Simulation summary

ordered ReSe1.5S0.5, two-dimensional crystal, both in-plane lattice constants changed by +0.75% by PBEsol (remark: doubtful) => electron effective mass 1.12 electron masses
Te3O4 (Pmmm), under 6 GPa by PBE+D3 => theoretical smallest direct gap 0.688 eV
Hg3STe2 (I-4m2) by PBE (remark: doubtful) => elastic constant C44 16.63 GPa, Poisson's ratio (Hill average) 0.357, longitudinal speed of sound in a polycrystal 2.714 km/s, transverse speed of sound in a polycrystal 1.279 km/s, elastic Debye temperature 133.1 K
BaSrSnZrO6 (Pmmm) by HSE06@PBE => theoretical smallest direct gap 5.561 eV
ordered In1.5Ga0.5S3 (R3) by PBE => theoretical band gap 0.2 eV
Ti2Se3S, sheet, +3% biaxial strain in its plane by HSE06 => ionization energy 6.9 eV
Cs2LiBiBr6 (P4/mmm) by SevenNet-0 (machine-learned potential) => shear modulus (Hill average) 6.88 GPa, Young's modulus (Hill average) 18.32 GPa, elastic constant C11 41.25 GPa, elastic constant C12 14.67 GPa, elastic constant C13 11.10 GPa, elastic constant C33 19.18 GPa
TaNb2CN2 (Immm) by PET-OMAD-S (machine-learned potential) => volume 11 Å³ per atom
B2NP (P3m1) by HSE06 => theoretical smallest direct gap 1.953 eV
FeCoO4, two-dimensional crystal, both in-plane lattice constants changed by +1% by RPBE => magnetic moment 0.5 μB per atom
ordered TiCoGe0.5Si0.5 (P-6) by r2SCAN => lattice constant a 6.044 Å, lattice constant c 7.450 Å, density 6.643 g/cm³, mean distance to the nearest neighbour 2.405 Å, shortest distance from Ti to its first shell of neighbours 2.560 Å, longest distance from Ti to its first shell of neighbours 3.156 Å
W2SSeTe2 (P3m1), +3% biaxial strain in the (0001) plane by rev-vdW-DF2 => energy relative to the unstrained cell 22.89 meV/atom, mean in-plane stress, positive in tension 5.314 GPa